1. LaCuAl4 (Cmcm): r2SCAN Cu NQCC (absolute value) 4.86 MHz, highest zero-field quadrupole resonance frequency of the Cu nuclei 2.51 MHz
2. Co4Ni4Pt5 (#87): r2SCAN Ni NQCC (absolute value) 8.12 MHz, highest zero-field quadrupole resonance frequency of the Ni nuclei 4.10 MHz
3. CaIr2Al2 (#127): r2SCAN Al NQCC (absolute value) 4.20 MHz, highest zero-field quadrupole resonance frequency of the Al nuclei 1.23 MHz
4. TaRuCu2 (#139): r2SCAN Ru NQCC (absolute value) 136 MHz, highest zero-field quadrupole resonance frequency of the Ru nuclei 40.9 MHz, V_zz(Cu) -2.35 ×10²¹ V/m², η of the EFG at Cu 0.00, Cu NQCC (absolute value) 12.5 MHz, highest zero-field quadrupole resonance frequency of the Cu nuclei 6.24 MHz
5. MnGaAlSe4 (I-4): r²SCAN+rVV10 Ga NQCC (absolute value) 2.59 MHz, highest zero-field quadrupole resonance frequency of the Ga nuclei 1.30 MHz, V_zz(Al) -0.138 ×10²¹ V/m², η of the EFG at Al 0.03, Al NQCC (absolute value) 0.489 MHz, highest zero-field quadrupole resonance frequency of the Al nuclei 0.147 MHz
6. K3Ba3IrO8 (#166): r2SCAN Ba NQCC (absolute value) 158 MHz, highest zero-field quadrupole resonance frequency of the Ba nuclei 82.2 MHz
7. Ti3PtAl2C (#227): r2SCAN Al NQCC (absolute value) 0.776 MHz, highest zero-field quadrupole resonance frequency of the Al nuclei 0.233 MHz, V_zz(C) -0.42 ×10²¹ V/m², η of the EFG at C 0.00
8. Zr5AlSb2 (#140): r2SCAN Sb NQCC (absolute value) 157 MHz, highest zero-field quadrupole resonance frequency of the Sb nuclei 42.0 MHz
9. CaLa2AlN (P4/mmm): r²SCAN+rVV10 La NQCC (absolute value) 127 MHz, highest zero-field quadrupole resonance frequency of the La nuclei 27.0 MHz, V_zz(Al) 0.27 ×10²¹ V/m², η of the EFG at Al 0.00, Al NQCC (absolute value) 0.962 MHz, highest zero-field quadrupole resonance frequency of the Al nuclei 0.289 MHz
10. Rb2Sc2Bi2S (#139): r²SCAN+rVV10 Sc NQCC (absolute value) 21.0 MHz, highest zero-field quadrupole resonance frequency of the Sc nuclei 4.20 MHz, V_zz(Bi) -5.60 ×10²¹ V/m², η of the EFG at Bi 0.00, Bi NQCC (absolute value) 57.2 MHz, highest zero-field quadrupole resonance frequency of the Bi nuclei 9.53 MHz
11. Zr2Ni2AlSb (#122): r2SCAN Ni NQCC (absolute value) 14.5 MHz, highest zero-field quadrupole resonance frequency of the Ni nuclei 8.27 MHz, V_zz(Al) -0.29 ×10²¹ V/m², η of the EFG at Al 0.00, Al NQCC (absolute value) 1.04 MHz, highest zero-field quadrupole resonance frequency of the Al nuclei 0.312 MHz
12. SrHfS3 (R-3): r²SCAN+rVV10 Hf NQCC (absolute value) 615 MHz, highest zero-field quadrupole resonance frequency of the Hf nuclei 132 MHz, V_zz(S) 0.71 ×10²¹ V/m², η of the EFG at S 0.51, S NQCC (absolute value) 1.20 MHz, highest zero-field quadrupole resonance frequency of the S nuclei 0.625 MHz